{"formula": "rutile TiO2 with 2 Y for Ti and 1 W for Ti in 16 formula units", "case": "lowest arrangement found, stress-free, space group P1, the ideal rutile cell's axes a ≤ b", "xc": "LDA", "remark": "not checked against measurements; the rutile cell can't hold a distortion that may lower it; undoped rutile TiO2 comes out much too soft; includes local shifts around the defects", "average a-axis polar displacement of titanium atoms [Å]": 0.011, "average Ti polar off-centering along b [Å]": 0.003, "avg. Ti polar shift ∥ c [Å]": 0.054}
{"formula": "perovskite CaTiO3 with 2 K for Ca and 1 O vacancy in 8 formula units", "case": "lowest arrangement found, stress-free, space group Pm, pseudocubic axes a ≤ b ≤ c", "xc": "r²SCAN+rVV10", "remark": "not checked against measurements; the perovskite cell's tilts and polarity may come from its cation order; includes local shifts around the defects", "average a-axis polar displacement of titanium atoms [Å]": 0.000, "average Ti polar off-centering along b [Å]": 0.017, "avg. Ti polar shift ∥ c [Å]": 0.065}
{"formula": "(In, F) co-substituted perovskite BaTiO₃ (1 In on Ti sites and 1 F on O sites per 8 formula units)", "case": "lowest arrangement found, stress-free, space group P1, pseudocubic axes a ≤ b ≤ c", "xc": "GGA-PBEsol", "remark": "not checked against measurements; includes local shifts around the defects", "average a-axis polar displacement of titanium atoms [Å]": 0.092, "average Ti polar off-centering along b [Å]": 0.120, "avg. Ti polar shift ∥ c [Å]": 0.067}
{"formula": "rutile TiO2 with 1 In for Ti and 1 Ta for Ti in 16 formula units", "case": "lowest arrangement found, stress-free, space group Cm, the ideal rutile cell's axes a ≤ b", "xc": "r²SCAN+rVV10", "remark": "not checked against measurements; the rutile cell can't hold a distortion that may lower it; functionals disagree on how polar it is; undoped rutile TiO2 comes out much too soft; includes local shifts around the defects", "average a-axis polar displacement of titanium atoms [Å]": 0.008, "average Ti polar off-centering along b [Å]": 0.008, "avg. Ti polar shift ∥ c [Å]": 0.022}
{"formula": "(Ba, Hf) co-substituted perovskite SrTiO₃ (1 Ba on Sr sites and 1 Hf on Ti sites per 8 formula units)", "case": "one quasi-random cell, stress-free, space group R3, pseudocubic axes a ≤ b ≤ c", "xc": "LDA", "remark": "not checked against measurements; omits the quantum motion that keeps real SrTiO3 non-polar; includes local shifts around the defects", "average a-axis polar displacement of titanium atoms [Å]": 0.056, "average Ti polar off-centering along b [Å]": 0.056, "avg. Ti polar shift ∥ c [Å]": 0.056}